First-principles data

HSE06 hybrid DFT run on tetragonal strontium titanium trioxide in I4/mcm, Ti-site Ru, net charge 0, spin quantum number 1, approx. C1 local symmetry (remark: some of the distortion may be the host's own) finished: net spin on all the O atoms = 0.53 electrons, net spin on all the Ru atoms = 1.45 electrons, net spin on all the Sr atoms = 0.00 electrons, net spin on all the Ti atoms = 0.01 electrons
DD-r2SCAN run on gallium mononitride, complex of N-site O and Ga-site Li, spin state with total moment 2 μB for defect charge +1 and 1 μB for defect charge 0 finished: mass-weighted displacement ΔQ between the charge states (+1/0) = 1.89 amu^½ Å, largest displacement of an atom between the charge states (+1/0) = 0.23 Å
r2SCAN meta-GGA run on amorphous phase of In-Ga-Zn-O with 5:1:6 cation stoichiometry, O atom (bonded to 3 In and 1 Zn; 2.63 Å from the defect) at an O vacancy holding two H (charge +2; as one H on metal and a hydroxyl; the missing O was bonded to 4 Zn; nearest metals Zn at 1.9 Å, Zn at 1.9 Å, Zn at 2.0 Å, Zn at 2.0 Å and Ga at 3.6 Å) (remark: not checked against measurements; a learned potential made the glass; without the cell's charged background, about 0.2 eV higher per unit of positive charge; with the core hole its sign may differ) finished: initial-state O 1s binding-energy shift (relative to its element's mean in the defect-free film) = 0.23 eV, initial-state O 1s binding-energy shift (relative to the same atom without the defect) = 0.07 eV
r2SCAN meta-GGA run on amorphous In-Ga-Zn oxide (In:Ga:Zn = 5:1:3), In atom (bonded to 6 O; 2.82 Å from the defect) at interstitial H (charge -1; as a hydroxyl; nearest metals Zn at 2.5 Å, Zn at 2.8 Å, In at 2.8 Å, In at 2.8 Å and Zn at 2.8 Å) (remark: such values missed their lab check, which had only other elements; a learned potential made the glass; it may ionize in a larger cell; metals trap two of the electrons, and in HSE06 such forms are almost never as stable as charge +1; includes a lasting rearrangement of the glass) finished: quadrupole coupling C_Q of ¹¹⁵In = 295 MHz, field-gradient asymmetry η = 0.32
G0W0@ωB97X-D3(BJ)//ωB97X-D3(BJ) run on gaseous Al(iPr)Cl, name: chloro(isopropyl)aluminium (remark: not checked against measurements) finished: binding energy of occupied level 13 (counted from the highest, with levels of like energy grouped) = 19.3 eV, binding energy of occupied level 14 (counted from the highest, with levels of like energy grouped) = 22.5 eV, binding energy of occupied level 15 (counted from the highest, with levels of like energy grouped) = 24.6 eV, binding energy of occupied level 16 (counted from the highest, with levels of like energy grouped) = 24.7 eV
HSE06 hybrid DFT run on Ga dangling bond (backed by three N) with added NH2 near the interface of Al2O3 on Al0.25Ga0.75N(0001), 0.8 Å inside Al0.25Ga0.75N from interface 1, Al2O3/Al0.25Ga0.75N on the (0001) Ga face (remark: one site in one model; its depth differs with its charge) finished: net spin moment (charge state +1) = 1 μB, largest Hirshfeld spin of one atom, on N (charge state +1) = 0.66 μB
DFT (PBEsol) run on a single Nb adatom at an A step (with a square microfacet) of Ag(111) (remark: the adatom is metastable, as it's lower once it enters or rearranges the surface) finished: energy at the step's foot relative to the terrace = -0.990 eV
HSE06 hybrid DFT run on wurtzite AlN in P63mc, Ge on Al's site next to Ti on Al's site, charge -1, spin 1/2, about Cs symmetry, nucleus: Al with 4 N at 1.80 to 1.91 Å, 3.05 Å from the atom with the most spin, mean of 2 alike (remark: the isotropic part lacks core polarization) finished: principal ²⁷Al hyperfine value (smallest in size) = -0.50 MHz, principal ²⁷Al hyperfine value (middle in size) = -2.00 MHz, principal ²⁷Al hyperfine value (largest in size) = -2.42 MHz
r2SCAN with semicore states run on a-In-Zn-O (cation ratio In:Zn = 1:2), Zn atom (bonded to 4 O at 1.96 to 1.99 Å), pristine, quenched model 5 (remark: such values missed their lab check; a learned potential made the glass) finished: quadrupole coupling C_Q of ⁶⁷Zn = 13.8 MHz
HSE06 on r2SCAN geometries run on amorphous phase of In-Ga-Zn-O with 1:3:6 cation stoichiometry, O atom (bonded to 1 In and 3 Zn; 2.85 Å from the defect) at an O vacancy with one H 3.7 Å away (charge -1; as H on metal; the missing O was bonded to 1 Ga and 3 Zn; the metals nearest to the vacant site are Ga at 1.3 Å, Ga at 1.7 Å, Zn at 2.3 Å, Zn at 3.3 Å and Zn at 3.4 Å) (remark: such values missed their lab check; a learned potential made the glass; metals trap two of the electrons, and in HSE06 such forms are almost never as stable as charge +1) finished: quadrupole coupling C_Q of ¹⁷O = -2.44 MHz
r2SCAN on r2SCAN+rVV10 geometries run on non-crystalline SiO2 carrying 4.1 fluorine atoms per nm² of surface, intact adsorbed Hf(NEt2)4, adsorption density 0.69 nm⁻² (remark: one small patch, and a learned potential made the glass; the surface is metastable, as it has a lower form) finished: shift of the vacuum level by the adsorbate (relative to the adsorbate-free surface) = -1.03 eV
optB88-vdW//rev-vdW-DF2 run on NH3 adsorbed on a (321) molybdenum surface already carrying 1.8 acetylacetonate groups per square nanometer, 1.67 nm² cell, acac: acetylacetonate (remark: the same calculation in rev-vdW-DF2 missed its lab check on clean surfaces; the layer has a lower arrangement that the search missed; the clean surface's cell may differ in width) finished: change in adsorption energy from the clean surface (positive if weaker) = 0.01 eV
BEEF-vdW on rescaled rev-vdW-DF2 geometries run on Rh in place of one Al atom 5.5 Å below the Al-terminated γ-TiAl(110) surface, indices of the four-atom cell (remark: the same calculation in rev-vdW-DF2 missed its lab check on pure metals) finished: substitution energy (Rh taken from solid Rh, Al returned to solid Al) = -0.55 eV
r2SCAN meta-GGA run on O at an interstitial site in amorphous Ga-Zn oxide (Ga:Zn = 2:1 at. ratio), at a site where it rests at charge 0 as a peroxide ion, with O bonded to Ga at 1.89 Å, Ga at 2.00 Å, Zn at 2.45 Å, and O bonded to Zn at 1.97 Å, Ga at 2.07 Å, Fermi level at the conduction band minimum, against ½O2 (remark: a learned potential made the glass; not checked against measurements, and a related check on crystals missed; a single hole may be bound too weakly; one site in one model) finished: formation energy (charge -1) = -0.19 eV
DFT-LDA run on polar Pca2₁ phase of HfO2 with 6.25 cat.% Ba and compensating vacancies on 3.12% of O sites, film orientation (111), +2% biaxial strain, Hf30Ba2O62 simulation cell, one quasi-random structure (remark: not checked against measurements) finished: mean static permittivity (at fixed strain) = 28.0, static permittivity normal to the film (at fixed strain) = 25.7, mean optical permittivity = 5.09, static permittivity along the long axis a (at fixed strain) = 22.0, static permittivity along b (at fixed strain) = 26.8, static permittivity along the polar axis c (at fixed strain) = 35.2
r2SCAN with HSE06 band edges run on ordered Ga0.75Al0.25P in P-43m, Ga-site Rh, ordered phase of the alloy, optimal growth conditions for incorporation, chemical potentials of -1.3 eV (Rh) and -0.59 eV (Ga) relative to their elemental references (remark: a lower state may be missing; not checked against measurements) finished: formation energy with Fermi level at valence band top (charge +1) = 1.86 eV, formation energy with Fermi level at valence band top (charge 0) = 2.53 eV, formation energy with Fermi level in mid gap = 2.53 eV
rev-vdW-DF2 run on Mn_2 on fully CH3-terminated Si(111) (one CH3 on each top Si atom), not reacted with the substrate (remark: the same calculation in r2SCAN+rVV10 missed its lab check; may include a change of the surface itself; an atom lies within the surface; rests on an intact structure that is metastable against reacting with the surface; the flat form isn't level) finished: energy of the heaped or upright form less the flat-lying form = -0.74 eV
rev-vdW-DF2 run on OH-terminated amorphous InGaZnO4 (6.9 OH nm⁻²), band of the Ga-O stretch of O bonded to Ga and Zn (mixed with the motion of the slab's own bonds; Zn-O stretch of O bonded to Ga and Zn; one mode per cell) at the reacting site after the step O-H* + O-ZnEt* → (O)2Zn* + C2H6 (earlier: ZnEt2 binds at O-H and loses Et as C2H6), slab model with a cell area of 1.2 nm² (remark: such values missed their lab check in r2SCAN+rVV10; one small patch, and a learned potential made the glass; the product may have lower forms) finished: harmonic wavenumber = 597 cm-1
TASK run on O vacancy with added S near the amorphous HfO2/amorphous In2O3 interface, at a depth of 0.6 Å in amorphous In2O3 from interface 1 (remark: one site in one model; shallow levels aren't counted; the passivant doesn't stay bonded at the defect; includes a wider rearrangement of the stack; a more oxidized form may be more stable) finished: stable charge with the Fermi level at the VBM of amorphous In2O3 = 6 e
rev-vdW-DF2 run on gaseous In2(C4H7O3)2(Me)4 in the saturated vapor over solid In2(C4H7O3)2(Me)4 (C4H7O3 has SMILES COC(=O)C(C)[O-]), molecular crystal, space group P21 (remark: this method missed its lab check on differences between like compounds; melting and decomposition are ignored; this method overstates metal-organics' vapor pressures, on average over tenfold; this functional's sublimation energies depend on the pseudopotentials) finished: mole fraction (at the temperature where the vapor pressure is 1 Torr) = 1
ωB97M-V/SMD//B3LYP-D4 with no outer waters run on [Mn(SO4)(H2O)5]+ in aqueous media, octahedral, quintet, ligand bound by 1 sulfuryl O; ligand, in any protonation state: sulfate finished: Wiberg bond order from Mn to the ligand's sulfuryl O = 0.63, lowest Wiberg bond order from Mn to water = 0.18, highest Wiberg bond order from Mn to water = 0.31
ωB97M-V/SMD//B3LYP-D4 with 12 explicit outer waters plus a DLPNO-CCSD(T) correction found without them run on [Sn(NH2OH)(H2O)4]²⁺ = [Sn(NH2OH)(OH)(H2O)2]⁺ + H2O + H⁺ (aqueous), ligand, in any protonation state: hydroxylamine (remark: the same calculation in ωB97M-V/SMD missed its lab check; the method's mean absolute error on like measurements is 1.9 log units) finished: pKa at 25 °C = 0.8
harmonic transition-state theory on RPBE//rev-vdW-DF2 run on the reaction Ru(CH3)Cp(CO)2* → Ru(cyclo[CCHCHCHCH])(CH3)(CO)2* + H* on Ru(0001) precovered with 1.9 (Cp) per nm², 1.59 nm² cell (remark: may be too fast, as any rise to the separated fragments isn't counted; the reactant is unbound in this method, so this means little) finished: log10 of the forward rate constant in s⁻¹ (200 °C) = 8.2, log10 of the forward rate constant in s⁻¹ (300 °C) = 9.0, log10 of the forward rate constant in s⁻¹ (400 °C) = 9.5
TASK on r2SCAN geometries run on In2O3:Se (Ia-3, [Se] = 4.8×10²⁰ cm⁻³, 1.04% of O sites), periodically repeated neutral dopants, lattice constants fixed at the undoped r2SCAN values, no SOC (remark: not checked against measurements) finished: calculated mean energy of the Se p level in the gap (above the valence band edge) = 0.49 eV, calculated bottom of the Se p level in the gap (above the valence band edge) = 0.19 eV, calculated top of the Se p level in the gap (above the valence band edge) = 0.75 eV, filling of the Se p level in the gap = 100 %, share on Se of the Se p level in the gap = 27 %
r2SCAN meta-GGA run on amorphous phase of In-Ga-Zn-O with 2:1:1 cation stoichiometry, In atom (neighbours O at 2.11, 2.18, 2.22, 2.32 and 2.50 Å; H at 1.75 Å; nearest metal In at 3.17 Å; 1.75 Å from the defect) at interstitial H (charge -1; as H on metal; nearest metals In at 1.8 Å, In at 2.1 Å, In at 2.8 Å, Ga at 3.1 Å and In at 3.2 Å) (remark: such values missed their lab check, which had only other elements; a learned potential made the glass; usually not the lowest form at this charge) finished: quadrupole coupling C_Q of ¹¹⁵In = -390 MHz, field-gradient asymmetry η = 0.85
RPBE//rev-vdW-DF2 run on the reaction CHNC* → CH* + CN* on Pt(111) finished: activation barrier from the adsorbed reactant = 1.09 eV
DD-r2SCAN run on bixbyite In2O3 in Ia-3, Hf on In's site next to a vacancy of O, on the In site with 6 O neighbours at a mean 2.19 Å, net spin 0 μB at charge +3 and 1 μB at charge +2 (remark: the pair isn't bound at some charges; the host also self-traps holes; from an extrapolated curve; such barriers missed their lab check, and real ones can be far lower) finished: Marcus capture barrier (hole capture at charge +2) = 1.20 eV
r2SCAN molecular dynamics run on fluorinated m-HfO2(-111) (18.3 F/nm²), one impact of a neutral 25 eV Ar atom, incidence at 75° to the normal, projectile path 0.66 Å from F raised 1.8 Å above the top and 1.29 Å from F raised 1.0 Å above the top, 0 K slab, depths from the highest atom of the host, negative above it (remark: one trajectory, not a mean) finished: depth of the projectile (at 1.2 fs) = -4.67 Å, depth of the projectile (at 7.1 fs) = -4.50 Å, depth of the projectile (at 13 fs) = -4.33 Å, depth of the projectile (at 18.9 fs) = -4.17 Å, depth of the projectile (at 24.9 fs) = -4.02 Å, depth of the projectile (at 30.8 fs) = -3.87 Å
optB88-vdW//rev-vdW-DF2 run on conversion of Ni(CH3C(CH2)CH3) to Ni plus CH3C(CH2)CH3 (all adsorbed) on a NiAl(100) slab terminated by Al atoms (remark: the same calculation in rev-vdW-DF2 missed its lab check; the barrier may be too low, as DFT didn't follow the whole path) finished: activation barrier from the adsorbed reactant = 0.75 eV
HISS run on rutile TiO2 in P42/mnm, Cu on Ti's site, net spin 2 μB at charge -1 and 1 μB at charge -2 (remark: depends on the cell's size; such values missed their lab check) finished: vertical emission energy if radiative (electron capture at charge -1) = 2.09 eV, vertical photoionization energy (electron release from charge -2) = 3.99 eV
ωB97M-V/SMD//B3LYP-D4 with no outer waters run on [Ru(C2H4NO2)(OH)3(H2O)] species in an aqueous medium, octahedral, triplet, ligand bound by 1 amine N and 1 carboxyl O; ligand, in any protonation state: glycinate finished: Wiberg bond order from Ru to the ligand's carboxyl O = 0.37, Wiberg bond order from Ru to the ligand's amine N = 0.49, lowest Wiberg bond order from Ru to hydroxide = 0.66, highest Wiberg bond order from Ru to hydroxide = 0.68, Wiberg bond order from Ru to water = 0.27
DFT (PBEsol) run on Ta substituting for Al at the (211) twin boundary in θ-CuAl2, 1.36 solute atoms per nm² (remark: not checked against measurements; may include another fault beside the boundary) finished: segregation energy from the same sort of site in bulk CuAl2 (negative if bound) (most stable site) = -0.63 eV